Compound	Symmetry	System	Method	Remark	Result
Mg-Zn-Ga compound Mg5ZnGa6	Immm	(001) surface, 6.3 Å thin film	N12	-	D(E) averaged from about 0.2 eV below to about 0.2 eV above E_F 0.492 states/eV per atom
TaWS4 (tantalum tungsten sulfide)	Pmma	-	DFT (LDA)	-	D(E) averaged from about 0.4 eV below to about 0.4 eV above E_F 0.465 states/eV per atom
AsP3	R3	neutral H interstitial (H(i)), As-rich case, periodic cell with 36 atoms	DFT (LDA)	doubtful: it includes the strain energy of another functional's geometry	defect formation enthalpy ΔH_f 0.61 eV
BaMgAgGe2 (barium magnesium silver germanide)	I-4m2	(100) surface, 4.5 Å thin film	PET-OMAD-S (machine-learned potential)	-	γ_surf 0.78 J m-2